DFT results

At the r2SCAN level, CoSc₃O₆ in R-3 (temperature: 300) shows a r2SCAN-BTE phonon thermal conductivity at 300 K, maximised over all directions of 20.84 W m⁻¹ K⁻¹, a κL (avg., isotopically pure, 300 K, r2SCAN-BTE) of 19.97 W m⁻¹ K⁻¹, a fractional four-phonon contribution to the inverse lifetime of heat-carrying phonons at 300 K from Boltzmann transport theory at the r2SCAN level of 2.3 %, a thermal-conductivity-weighted median phonon mean free path at 300 K from r2SCAN BTE calculations of 75.2 nm, a phononic thermal conductivity κph parallel to the crystallographic a axis at 300 K from the BTE at the r2SCAN level of 20.84 W m⁻¹ K⁻¹ and a κph(300 K) parallel to b from the Peierls–Boltzmann equation at the r²SCAN level of 20.84 W m⁻¹ K⁻¹.

At the r2SCAN level, TaBO₄ (tantalum borate) in I4₁/amd (temperature: 300) shows a r2SCAN-BTE phonon thermal conductivity at 300 K, maximised over all directions of 51.78 W m⁻¹ K⁻¹, a κL (avg., isotopically pure, 300 K, r2SCAN-BTE) of 46.10 W m⁻¹ K⁻¹, a fractional four-phonon contribution to the inverse lifetime of heat-carrying phonons at 300 K from Boltzmann transport theory at the r2SCAN level of 3.0 %, a thermal-conductivity-weighted median phonon mean free path at 300 K from r2SCAN BTE calculations of 188.3 nm, a phononic thermal conductivity κph parallel to the crystallographic a axis at 300 K from the BTE at the r2SCAN level of 43.02 W m⁻¹ K⁻¹ and a κph(300 K) parallel to b from the Peierls–Boltzmann equation at the r²SCAN level of 43.02 W m⁻¹ K⁻¹.

At the r2SCAN level, Na₂LaAg(BO₃)₂ in P2₁/c (temperature: 300) shows a r2SCAN-BTE phonon thermal conductivity at 300 K, maximised over all directions of 1.11 W m⁻¹ K⁻¹, a κL (avg., isotopically pure, 300 K, r2SCAN-BTE) of 1.02 W m⁻¹ K⁻¹, a fractional four-phonon contribution to the inverse lifetime of heat-carrying phonons at 300 K from Boltzmann transport theory at the r2SCAN level of 17.4 %, a thermal-conductivity-weighted median phonon mean free path at 300 K from r2SCAN BTE calculations of 9.4 nm, a phononic thermal conductivity κph parallel to the crystallographic a axis at 300 K from the BTE at the r2SCAN level of 1.03 W m⁻¹ K⁻¹ and a κph(300 K) parallel to b from the Peierls–Boltzmann equation at the r²SCAN level of 1.07 W m⁻¹ K⁻¹.

According to r2SCAN, KMgAlAs2 in P21/c has a r2SCAN-BTE phonon thermal conductivity at 300 K, maximised over all directions of 5.46 W m⁻¹ K⁻¹.

At the r2SCAN level, Ag2BeSiTe4 in I-4 (temperature: 300) shows a r2SCAN-BTE phonon thermal conductivity at 300 K, maximised over all directions of 1.67 W m⁻¹ K⁻¹, a κL (avg., isotopically pure, 300 K, r2SCAN-BTE) of 1.61 W m⁻¹ K⁻¹, a fractional four-phonon contribution to the inverse lifetime of heat-carrying phonons at 300 K from Boltzmann transport theory at the r2SCAN level of 19.1 %, a thermal-conductivity-weighted median phonon mean free path at 300 K from r2SCAN BTE calculations of 58.5 nm, a phononic thermal conductivity κph parallel to the crystallographic a axis at 300 K from the BTE at the r2SCAN level of 1.67 W m⁻¹ K⁻¹ and a κph(300 K) parallel to b from the Peierls–Boltzmann equation at the r²SCAN level of 1.67 W m⁻¹ K⁻¹.

At the r2SCAN level, Li₃Hf₄Ni₄In₃Sn in R3m (temperature: 300) shows a r2SCAN-BTE phonon thermal conductivity at 300 K, maximised over all directions of 8.23 W m⁻¹ K⁻¹, a κL (avg., isotopically pure, 300 K, r2SCAN-BTE) of 8.09 W m⁻¹ K⁻¹, a fractional four-phonon contribution to the inverse lifetime of heat-carrying phonons at 300 K from Boltzmann transport theory at the r2SCAN level of 4.9 %, a thermal-conductivity-weighted median phonon mean free path at 300 K from r2SCAN BTE calculations of 66.1 nm, a phononic thermal conductivity κph parallel to the crystallographic a axis at 300 K from the BTE at the r2SCAN level of 7.86 W m⁻¹ K⁻¹ and a κph(300 K) parallel to b from the Peierls–Boltzmann equation at the r²SCAN level of 7.86 W m⁻¹ K⁻¹.

At the r2SCAN level, YAlTeO6 in P312 (temperature: 300) shows a r2SCAN-BTE phonon thermal conductivity at 300 K, maximised over all directions of 13.43 W m⁻¹ K⁻¹, a κL (avg., isotopically pure, 300 K, r2SCAN-BTE) of 12.68 W m⁻¹ K⁻¹, a fractional four-phonon contribution to the inverse lifetime of heat-carrying phonons at 300 K from Boltzmann transport theory at the r2SCAN level of 2.4 %, a thermal-conductivity-weighted median phonon mean free path at 300 K from r2SCAN BTE calculations of 46.0 nm, a phononic thermal conductivity κph parallel to the crystallographic a axis at 300 K from the BTE at the r2SCAN level of 13.43 W m⁻¹ K⁻¹ and a κph(300 K) parallel to b from the Peierls–Boltzmann equation at the r²SCAN level of 13.43 W m⁻¹ K⁻¹.

At the r2SCAN level, rhombohedral alite (tricalcium silicate) shows a r2SCAN-BTE phonon thermal conductivity at 300 K, maximised over all directions of 2.92 W m⁻¹ K⁻¹ and a r2SCAN lattice thermal conductivity to linear CTE ratio κL/α at 300 K of 0.30 MW/m.

At the r²SCAN+rVV10 level, In₇Ir₉S₂₄ in C2/m shows a r2SCAN-BTE phonon thermal conductivity at 300 K, maximised over all directions of 10.37 W m⁻¹ K⁻¹.

At the r²SCAN+rVV10 level, Pr2O2Se in P-3m1 (temperature: 300) shows a r2SCAN-BTE phonon thermal conductivity at 300 K, maximised over all directions of 16.52 W m⁻¹ K⁻¹, a κL (avg., isotopically pure, 300 K, r2SCAN-BTE) of 15.24 W m⁻¹ K⁻¹, a fractional four-phonon contribution to the inverse lifetime of heat-carrying phonons at 300 K from Boltzmann transport theory at the r2SCAN level of 5.0 %, a thermal-conductivity-weighted median phonon mean free path at 300 K from r2SCAN BTE calculations of 52.3 nm, a phononic thermal conductivity κph parallel to the crystallographic a axis at 300 K from the BTE at the r2SCAN level of 16.52 W m⁻¹ K⁻¹ and a κph(300 K) parallel to b from the Peierls–Boltzmann equation at the r²SCAN level of 16.52 W m⁻¹ K⁻¹.

According to r2SCAN, CsAlO₂ (cesium aluminate) in Fd-3m (temperature: 300) has a r2SCAN-BTE phonon thermal conductivity at 300 K, maximised over all directions of 4.94 W m⁻¹ K⁻¹, a κL (avg., isotopically pure, 300 K, r2SCAN-BTE) of 4.95 W m⁻¹ K⁻¹, a fractional four-phonon contribution to the inverse lifetime of heat-carrying phonons at 300 K from Boltzmann transport theory at the r2SCAN level of 26.7 %, a thermal-conductivity-weighted median phonon mean free path at 300 K from r2SCAN BTE calculations of 3.2 nm, a phononic thermal conductivity κph parallel to the crystallographic a axis at 300 K from the BTE at the r2SCAN level of 4.94 W m⁻¹ K⁻¹ and a κph(300 K) parallel to b from the Peierls–Boltzmann equation at the r²SCAN level of 4.94 W m⁻¹ K⁻¹.

At the r2SCAN level, BeAl₃As₃Te in R3m (temperature: 300) shows a r2SCAN-BTE phonon thermal conductivity at 300 K, maximised over all directions of 57.64 W m⁻¹ K⁻¹, a κL (avg., isotopically pure, 300 K, r2SCAN-BTE) of 55.88 W m⁻¹ K⁻¹, a fractional four-phonon contribution to the inverse lifetime of heat-carrying phonons at 300 K from Boltzmann transport theory at the r2SCAN level of 11.8 %, a thermal-conductivity-weighted median phonon mean free path at 300 K from r2SCAN BTE calculations of 199.7 nm, a phononic thermal conductivity κph parallel to the crystallographic a axis at 300 K from the BTE at the r2SCAN level of 57.64 W m⁻¹ K⁻¹ and a κph(300 K) parallel to b from the Peierls–Boltzmann equation at the r²SCAN level of 57.64 W m⁻¹ K⁻¹.

According to r²SCAN+rVV10, ZrSn₂Se₄ in C2/m has a r2SCAN-BTE phonon thermal conductivity at 300 K, maximised over all directions of 3.45 W m⁻¹ K⁻¹.

At the r²SCAN+D4 level, 2H-WSe2 in P63/mmc shows a r2SCAN-BTE phonon thermal conductivity at 300 K, maximised over all directions of 57.11 W m⁻¹ K⁻¹ and a gain in phonon thermal conductivity at 300 K on removing isotope scattering (r2SCAN with a dispersion correction) of 7.4 %.

At the r2SCAN level, BeGaAsTe in R3m (temperature: 300) shows a r2SCAN-BTE phonon thermal conductivity at 300 K, maximised over all directions of 43.30 W m⁻¹ K⁻¹, a κL (avg., isotopically pure, 300 K, r2SCAN-BTE) of 45.09 W m⁻¹ K⁻¹, a fractional four-phonon contribution to the inverse lifetime of heat-carrying phonons at 300 K from Boltzmann transport theory at the r2SCAN level of 9.0 %, a thermal-conductivity-weighted median phonon mean free path at 300 K from r2SCAN BTE calculations of 142.4 nm, a phononic thermal conductivity κph parallel to the crystallographic a axis at 300 K from the BTE at the r2SCAN level of 43.30 W m⁻¹ K⁻¹ and a κph(300 K) parallel to b from the Peierls–Boltzmann equation at the r²SCAN level of 43.30 W m⁻¹ K⁻¹.

At the r2SCAN level, ThHfZr₄Ge₂O₁₆ in P2 (temperature: 300) shows a r2SCAN-BTE phonon thermal conductivity at 300 K, maximised over all directions of 2.87 W m⁻¹ K⁻¹, a κL (avg., isotopically pure, 300 K, r2SCAN-BTE) of 2.42 W m⁻¹ K⁻¹, a fractional four-phonon contribution to the inverse lifetime of heat-carrying phonons at 300 K from Boltzmann transport theory at the r2SCAN level of 13.3 %, a thermal-conductivity-weighted median phonon mean free path at 300 K from r2SCAN BTE calculations of 4.9 nm, a phononic thermal conductivity κph parallel to the crystallographic a axis at 300 K from the BTE at the r2SCAN level of 2.87 W m⁻¹ K⁻¹ and a κph(300 K) parallel to b from the Peierls–Boltzmann equation at the r²SCAN level of 2.60 W m⁻¹ K⁻¹.